{"compound": "amorphous oxide of In and Zn in the atomic ratio 1:3", "system": "O atom (of a hydroxyl; neighbours Zn at 2.07 Å (which has 4 O), Zn at 2.13 Å (4 O), Zn at 2.24 Å (4 O); H at 0.988 Å; 0.99 Å from the defect) at interstitial H (charge -1; as a hydroxyl; nearest metals Zn at 2.2 Å, Zn at 2.4 Å, Zn at 2.4 Å, Zn at 2.4 Å and Zn at 2.4 Å)", "method": "LAK on r²SCAN geometries", "remark": "such values missed their lab check; a learned potential made the glass; it may ionize in a larger cell; metals trap two of the electrons, and in HSE06 such forms are almost never as stable as charge +1", "electric quadrupole coupling constant C_Q of the O-17 nucleus [MHz]": -5.42, "EFG asymmetry parameter η": 0.42}
{"compound": "glassy InGaZnO4", "system": "O atom (bonded to 2 In and 1 Ga; 3.28 Å from the defect) at interstitial H (charge +1; as a hydroxyl; nearest metals Ga at 2.3 Å, In at 2.6 Å, Ga at 2.6 Å, Zn at 2.7 Å and Ga at 2.9 Å)", "method": "LAK on r²SCAN geometries", "remark": "such values missed their lab check; a learned potential made the glass", "electric quadrupole coupling constant C_Q of the O-17 nucleus [MHz]": 5.84}
{"compound": "amorphous oxide of In and Ga in the atomic ratio 3:1", "system": "O atom (bonded to 2 In and 1 Ga; 2.89 Å from the defect) (the lower in coupling of 2 such) at an O vacancy holding one H (charge -1; as H on metal; the missing O was bonded to 1 In and 2 Ga; nearest metals Ga at 1.8 Å, In at 2.0 Å, Ga at 2.7 Å, Ga at 3.0 Å and Ga at 3.5 Å)", "method": "DFT-r2SCAN", "remark": "such values missed their lab check; a learned potential made the glass; it may ionize in a larger cell; metals trap two of the electrons, and in HSE06 such forms are almost never as stable as charge +1", "electric quadrupole coupling constant C_Q of the O-17 nucleus [MHz]": -5.11, "EFG asymmetry parameter η": 0.51}
{"compound": "amorphous phase of In-Ga-Zn-O with 2:1:2 cation stoichiometry", "system": "O atom (bonded to 2 In and 1 Ga; 3.63 Å from the defect) at interstitial H (charge +1; as a hydroxyl; nearest metals Zn at 2.5 Å, Zn at 2.6 Å, In at 2.8 Å, Zn at 2.9 Å and Zn at 3.0 Å)", "method": "LAK on r²SCAN geometries", "remark": "such values missed their lab check; a learned potential made the glass", "electric quadrupole coupling constant C_Q of the O-17 nucleus [MHz]": 4.96}